Computed values

[r2SCAN] L12 uranium trialuminide, +0.75% [001] uniaxial strain (remark: not the ground state; doubtful): mean Fermi velocity = 3.963 10⁵ m/s
[PBEsol] titanium carbide (TiC) (P-6m2, #187) (remark: doubtful): mean Fermi velocity = 2.449 10⁵ m/s
[LDA] L12 TiPt3 (Pm-3m, #221): mean Fermi velocity = 2.337 10⁵ m/s
[optB86b-vdW] TiMoN2 (P-3m1) (remark: doubtful): mean Fermi velocity = 3.315 10⁵ m/s
[SCAN] lanthanum bismuthide (LaBi) (P4/mmm, #123) (remark: doubtful): mean Fermi velocity = 3.737 10⁵ m/s
[r2SCAN] Ni3Ga (I4/mmm, #139), +1.5% [110] uniaxial strain: mean Fermi velocity = 1.818 10⁵ m/s, energy relative to the unstrained cell = 0.781 meV/atom, uniaxial stress, positive in tension = 1.872 GPa
[PBEsol] anti-CdI2-type tantalum hemicarbide (remark: doubtful): mean Fermi velocity = 4.075 10⁵ m/s
[LDA] NbWB2 (Amm2, #38) (remark: doubtful): mean Fermi velocity = 5.871 10⁵ m/s
[LDA] yttrium bismuthide (YBi) (Pm-3m, #221), with the lattice vectors of ScBi (remark: doubtful): mean Fermi velocity = 3.684 10⁵ m/s
[MS1] Si2SnGe (C2/m, #12): mean Fermi velocity = 9.006 10⁵ m/s
[r2SCAN] L12 Ni3Fe (Pm-3m), +4.5% biaxial strain in the (111) plane (remark: doubtful): mean Fermi velocity = 3.582 10⁵ m/s
[MVS] Ag2NiAu (P4/mmm, #123), 3 GPa: mean Fermi velocity = 4.976 10⁵ m/s